Computed values

With binary-encounter-Bethe (BEB) theory on G0W0 levels//ωB97X-D3(BJ), we obtain for gaseous CoHF2 (name: difluorohydridocobalt) (remark: not checked against measurements) an electron-impact ionization rate coefficient (Maxwellian electrons, kT = 2 eV) of 3.6e-17 m³/s, an electron-impact ionization rate coefficient (Maxwellian electrons, kT = 3 eV) of 4.7e-16 m³/s, an electron-impact ionization rate coefficient (Maxwellian electrons, kT = 5 eV) of 4.4e-15 m³/s and an electron-impact ionization rate coefficient (Maxwellian electrons, kT = 10 eV) of 3e-14 m³/s.
Calculations on gaseous TiCl4(NH3) (name: amminetetrachlorotitanium) with binary-encounter-Bethe (BEB) theory on G0W0 levels//ωB97X-D3(BJ) (remark: not checked against measurements) yield an electron-impact ionization rate coefficient (Maxwellian electrons, kT = 2 eV) of 4.1e-16 m³/s, an electron-impact ionization rate coefficient (Maxwellian electrons, kT = 3 eV) of 3.9e-15 m³/s, an electron-impact ionization rate coefficient (Maxwellian electrons, kT = 5 eV) of 2.8e-14 m³/s and an electron-impact ionization rate coefficient (Maxwellian electrons, kT = 10 eV) of 1.5e-13 m³/s.
With binary-encounter-Bethe (BEB) theory on G0W0 levels//ωB97X-D3(BJ), we obtain for gaseous Hf(NH2)(NMe2)3 (name: amidotris(dimethylamido)hafnium) (remark: not checked against measurements) an electron-impact ionization rate coefficient (Maxwellian electrons, kT = 2 eV) of 1.6e-15 m³/s, an electron-impact ionization rate coefficient (Maxwellian electrons, kT = 3 eV) of 9.9e-15 m³/s, an electron-impact ionization rate coefficient (Maxwellian electrons, kT = 5 eV) of 5.4e-14 m³/s and an electron-impact ionization rate coefficient (Maxwellian electrons, kT = 10 eV) of 2.6e-13 m³/s.
With binary-encounter-Bethe (BEB) theory on G0W0 levels//ωB97X-D3(BJ), we obtain for gaseous MoMeCl3 (name: trichloro(methyl)molybdenum) (remark: not checked against measurements) an electron-impact ionization rate coefficient (Maxwellian electrons, kT = 2 eV) of 4.4e-16 m³/s, an electron-impact ionization rate coefficient (Maxwellian electrons, kT = 3 eV) of 3.8e-15 m³/s, an electron-impact ionization rate coefficient (Maxwellian electrons, kT = 5 eV) of 2.6e-14 m³/s and an electron-impact ionization rate coefficient (Maxwellian electrons, kT = 10 eV) of 1.3e-13 m³/s.
With binary-encounter-Bethe (BEB) theory on G0W0 levels//ωB97X-D3(BJ), we obtain for gaseous SeO2F2 (name: difluorodioxoselenium) (remark: not checked against measurements) an electron-impact ionization rate coefficient (Maxwellian electrons, kT = 2 eV) of 3e-17 m³/s, an electron-impact ionization rate coefficient (Maxwellian electrons, kT = 3 eV) of 4.4e-16 m³/s, an electron-impact ionization rate coefficient (Maxwellian electrons, kT = 5 eV) of 4.6e-15 m³/s and an electron-impact ionization rate coefficient (Maxwellian electrons, kT = 10 eV) of 3.5e-14 m³/s.
Calculations on gaseous SiF(NH3) (name: amminefluorosilicon) with binary-encounter-Bethe (BEB) theory on G0W0 levels//ωB97X-D3(BJ) (remark: not checked against measurements) yield an electron-impact ionization rate coefficient (Maxwellian electrons, kT = 2 eV) of 1.4e-15 m³/s, an electron-impact ionization rate coefficient (Maxwellian electrons, kT = 3 eV) of 5.6e-15 m³/s, an electron-impact ionization rate coefficient (Maxwellian electrons, kT = 5 eV) of 2.1e-14 m³/s and an electron-impact ionization rate coefficient (Maxwellian electrons, kT = 10 eV) of 7.6e-14 m³/s.
With binary-encounter-Bethe (BEB) theory on G0W0 levels//ωB97X-D3(BJ), we obtain for gaseous TaF(NH2) (name: amidofluorotantalum) (remark: not checked against measurements; a ground state's spin is unsure) an electron-impact ionization rate coefficient (Maxwellian electrons, kT = 2 eV) of 1.2e-15 m³/s, an electron-impact ionization rate coefficient (Maxwellian electrons, kT = 3 eV) of 5.8e-15 m³/s, an electron-impact ionization rate coefficient (Maxwellian electrons, kT = 5 eV) of 2.4e-14 m³/s and an electron-impact ionization rate coefficient (Maxwellian electrons, kT = 10 eV) of 9e-14 m³/s.
Calculations on gaseous SeH(NMe2) (name: (dimethylamido)hydridoselenium) with binary-encounter-Bethe (BEB) theory on G0W0 levels//ωB97X-D3(BJ) (remark: not checked against measurements) yield an electron-impact ionization rate coefficient (Maxwellian electrons, kT = 2 eV) of 5.3e-16 m³/s, an electron-impact ionization rate coefficient (Maxwellian electrons, kT = 3 eV) of 3.7e-15 m³/s, an electron-impact ionization rate coefficient (Maxwellian electrons, kT = 5 eV) of 2.1e-14 m³/s and an electron-impact ionization rate coefficient (Maxwellian electrons, kT = 10 eV) of 1e-13 m³/s.
With binary-encounter-Bethe (BEB) theory on G0W0 levels//ωB97X-D3(BJ), we obtain for gaseous TaEtCl3 (name: trichloro(ethyl)tantalum) (remark: not checked against measurements) an electron-impact ionization rate coefficient (Maxwellian electrons, kT = 2 eV) of 6.9e-16 m³/s, an electron-impact ionization rate coefficient (Maxwellian electrons, kT = 3 eV) of 4.9e-15 m³/s, an electron-impact ionization rate coefficient (Maxwellian electrons, kT = 5 eV) of 3.1e-14 m³/s and an electron-impact ionization rate coefficient (Maxwellian electrons, kT = 10 eV) of 1.6e-13 m³/s.
With binary-encounter-Bethe (BEB) theory on G0W0 levels//ωB97X-D3(BJ), we obtain for gaseous SiCl3(NEtMe) (name: trichloro(ethylmethylamino)silane) (remark: not checked against measurements) an electron-impact ionization rate coefficient (Maxwellian electrons, kT = 2 eV) of 4.1e-16 m³/s, an electron-impact ionization rate coefficient (Maxwellian electrons, kT = 3 eV) of 3.9e-15 m³/s, an electron-impact ionization rate coefficient (Maxwellian electrons, kT = 5 eV) of 2.9e-14 m³/s and an electron-impact ionization rate coefficient (Maxwellian electrons, kT = 10 eV) of 1.6e-13 m³/s.
With binary-encounter-Bethe (BEB) theory on G0W0 levels//ωB97X-D3(BJ), we obtain for gaseous InFBr2 (name: dibromofluoroindium) (remark: not checked against measurements) an electron-impact ionization rate coefficient (Maxwellian electrons, kT = 2 eV) of 2.6e-16 m³/s, an electron-impact ionization rate coefficient (Maxwellian electrons, kT = 3 eV) of 2.5e-15 m³/s, an electron-impact ionization rate coefficient (Maxwellian electrons, kT = 5 eV) of 1.7e-14 m³/s and an electron-impact ionization rate coefficient (Maxwellian electrons, kT = 10 eV) of 8.9e-14 m³/s.
With binary-encounter-Bethe (BEB) theory on G0W0 levels//ωB97X-D3(BJ), we obtain for gaseous AlMe2(NC4H8) (name: dimethyl(pyrrolidino)aluminium) (remark: not checked against measurements) an electron-impact ionization rate coefficient (Maxwellian electrons, kT = 2 eV) of 6.8e-16 m³/s, an electron-impact ionization rate coefficient (Maxwellian electrons, kT = 3 eV) of 5.2e-15 m³/s, an electron-impact ionization rate coefficient (Maxwellian electrons, kT = 5 eV) of 3.3e-14 m³/s and an electron-impact ionization rate coefficient (Maxwellian electrons, kT = 10 eV) of 1.7e-13 m³/s.